Simulation summary

Compound & Space group & Case & Theory & Remark & Local spin population from Voronoi analysis [electrons] & s-orbital spin population in the atom's PAW sphere [electrons] & Integrated p spin density inside the atomic PAW sphere [electrons] \\
\hline
diamond cubic Si & Fd-3m & Au on Si's site next to interstitial Mn, charge +1, spin 3/2, about C3v symmetry, nucleus: Si with 4 Si at 2.33 to 2.36 Å, 6.01 Å from the atom with the most spin, mean of 3 alike & HSE & may be spin-contaminated; sensitive to the k-mesh & -0.021 & -0.001 & -0.010 \\